Task: estimate the HSE06 + SOC result for Sb-doped a-Ti0.50Si0.50/Si contact sample 15 (dopant on Si site 4, layer 2, coordination: 1 Ti + 4 Si).
Answer: segregation energy from the bulk -0.697 eV and shift of the electron barrier -0.290 eV

Q: What does r2SCAN (free layers: 2, layers: 4) give for the O/Nb(110) system at an applied strain of +1.5%?
A: The O adsorption energy at 1/4 ML is -5.12 eV, the O adsorption energy from 1/4 to 1/2 ML is -4.81 eV, the O adsorption energy from 1/2 to 1 ML is -4.11 eV and the upright O vibration at 1/4 ML is 473 cm⁻¹.